HfB<sub>2</sub> (P6/mmm, no. 191), Mn on the B site by RPBE on r²SCAN geometries (remark: not checked against measurements; may not be converged with the cell's size) → solution energy of Mn relative to bulk Mn and bulk B 4.82 eV